DFT results

| Crystal | Space group | Case | Method | Result |
|---|---|---|---|---|
| NbEr | No. 187 | in the unit cell of ErHf | PBEsol+U | density of states within about 0.2 eV of the Fermi level 4.060 states/eV per atom; mean Fermi velocity 1.019 10⁵ m/s; spin polarisation near the Fermi level -67.45 %; largest spin moment on one atom 2.696 μB |
| HgGa2S4 (mercury thiogallate) | No. 39 | - | PET-MAD-S 1.6+D3(BJ) (machine-learned potential) | transverse speed of sound in a polycrystal 2.149 km/s; elastic Debye temperature 253.1 K |